CaWSe4 in I41/a
functional: WC
remark: doubtful: it includes the strain energy of another functional's geometry
energy of formation: -0.64 eV per atom

Pt1 Ti3 in Pm-3n
functional: optB86b-vdW
energy of formation: -0.67 eV per atom

Au1 Sc2 Zn1 in Fm-3m
functional: r²SCAN+SOC
energy of formation: -0.68 eV per atom

Mn3 Ni6 Pd2 Pt1 in C2/m
functional: r²SCAN
energy of formation: -0.27 eV per atom

TiRuWN3 in P-6
functional: MACE-MPA-0 (machine-learned potential)
energy of formation: -0.52 eV per atom

Pb5SSe3Te in R3m
functional: GGA-PBEsol
energy of formation: -0.50 eV per atom

Hf4 Mn1 in I4/m
functional: vdW-DF-cx
remark: doubtful: it includes the strain energy of another functional's geometry
energy of formation: -0.05 eV per atom

Au1 C2 Hf4 Si1 in P-6m2
functional: LDA
energy of formation: -0.83 eV per atom

Ni1 Sb1 Y1 in P6<sub>3</sub>/mmc
functional: HSE
energy of formation: -1.00 eV per atom

GaAlO3 in R-3
functional: GGA-PBEsol
energy of formation: -2.55 eV per atom

Hg3 Ni2 Zr1 in P6/mmm
functional: N12
energy of formation: 0.21 eV per atom

Sc3Ir2Ag in P4/mmm
functional: LDA
energy of formation: -0.86 eV per atom